According to mBEEF, WZrTi2N4 [Pmm2] (remark: doubtful: it includes the strain energy of another functional's geometry) has a ΔH_f of -1.3 eV atom⁻¹. At the optB88-vdW level, SSeTe2Zr2 [No. 156] (+1.6% uniaxial strain along [11-20]) shows a volume of 28 Å^3/atom. According to SG4, S3SeSnZn2 [No. 8] has a CBM effective mass of 0.20 m_e. At the r²SCAN level, CaPb2S3 [No. 164] shows a directionally averaged hole effective mass (harmonic mean) of 0.269 m_e. At the AM05 level, ordered NaBr0.5Cl0.5 [No. 123] (3 + 3 superlattice) shows a volume of 25 Å^3/atom. At the HSE06 level, AgCuIn2Te4 [No. 82] (at 4 GPa) shows a volume of 30 Å^3/atom. According to GGA-PBEsol, Ba2O6YZr [No. 12] (+2.4% biaxial strain in the (001) plane) has a density of states within about 0.2 eV of the Fermi energy of 1.052 states/eV per atom, a strain energy per atom of 9.977 meV per atom and an avg. in-plane stress (+ = tension) of 4.306 GPa. At the GGA-PBEsol level, Nb3Ru2Mo [Amm2] shows an isotropic aggregate V_P of 5.956 km/s, a transverse acoustic velocity v_T in polycrystalline form of 3.026 km/s and an elastic-constant Debye temperature T_D of 403.0 K. According to r2SCAN+D3(BJ), GaLu2N5Y2 [No. 166] has a directionally averaged hole effective mass (harmonic mean) of 0.496 m_e. At the SevenNet-l3i5 (machine-learned potential) level, Al3RhTa2 [No. 194] shows a volume of 16 Å^3/atom. According to MACE-MPA-0 (machine-learned potential), AuBa2Sr2Zn [No. 115] has a transverse acoustic velocity v_T in polycrystalline form of 1.254 km/s and an elastic-constant Debye temperature T_D of 119.9 K. At the GW (G0W0 from r2SCAN) level, GaAl5PAs5 [P3m1] (+2.4% biaxial strain in the (0001) plane) shows a calculated minimum direct band gap of 1.994 eV. According to HSE06, Al4Cu2IrRu [No. 35] has a calculated bandgap energy of 0.0 eV. At the PET-OMAD-S (machine-learned potential) level, LiPt2Ru [No. 123] shows a ΔH_f of -0.2 eV atom⁻¹. At the PET-OMat-S (machine-learned potential) level, Mg5Pt3 [No. 65] shows a volume of 17 Å^3/atom. According to r²SCAN, ordered Sr0.25Ca0.75Ge [No. 8] (+2% uniaxial strain along [100]) has a lowest zone-centre optic mode frequency (negative when imaginary) of 79.28 cm-1. According to vdW-DF-cx, S3Se3Sn2Ti [No. 156] (remark: doubtful: the gap is so narrow that the bands may be inverted) has a CBM effective mass of 0.73 m_e. According to r²SCAN, GeSeSnTe [No. 160] (-3% biaxial strain in the (0001) plane) has a volume of 28 Å^3/atom. At the r2SCAN+rVV10 level, IrRh5V2 [No. 139] (remark: doubtful: it includes the strain energy of another functional's geometry) shows a ΔE_mix vs. Pm-3m VIr3 and Pm-3m VRh3 of -5.230 meV per atom. According to HSE06, tetragonal zirconium dihydride has a calculated bandgap energy of 0.0 eV. According to r²SCAN, KMgO2Rb [No. 107] (on the lattice of RbKCdO2) has an average nearest-neighbour interatomic distance of 2.228 Å and a Mg-site bond length averaged over the 2 nearest neighbours of 1.827 Å. At the r²SCAN level, AuPd7 [No. 225] (remark: without LO-TO splitting) shows an ω_max(Γ) of 216 cm-1. At the r²SCAN level, Au2CuSiTe4 [I-4] shows a ΔH_f of -0.1 eV atom⁻¹. According to HSE06+D3(BJ), La3YO4Br2I2 [I4mm] has a calculated bandgap energy of 4.7 eV. According to PET-OMat-S (machine-learned potential), AgCuGeHgS4 [No. 82] has a bulk modulus B_0 of 61 GPa. According to HSE06, half-Heusler TiCoSb [F-43m] has a calculated bandgap energy of 1.4 eV. According to GGA-PBEsol, CGe3 [No. 160] (-1.5% uniaxial strain along [11-20]) (remark: doubtful: the average over energy may be far from the value at the Fermi level itself, and can even change the other way) has a density of states within about 0.2 eV of the Fermi energy of 0.180 states/eV per atom. According to r2SCAN+rVV10, YCu4Zn2 [I4/mmm] has a density of states within about 0.4 eV of the Fermi energy of 0.402 states/eV per atom. At the r2SCAN+D3(BJ)-ATM level, InNbO4 (indium niobate) [No. 216] shows a ΔH_f of -2.2 eV atom⁻¹. At the HSE06 level, BeS2Zn [No. 26] shows a lowest zone-centre optic mode frequency (negative when imaginary) of 83.19 cm-1. According to GGA-PBEsol, ordered Mg0.25Cd0.75S [No. 160] (-1.5% biaxial strain in the (10-10) plane) has a calculated minimum direct band gap of 1.328 eV. At the r2SCAN+D3(BJ)-ATM level, As2In6N3P [No. 157] (at 8 GPa) shows a volume of 19 Å^3/atom.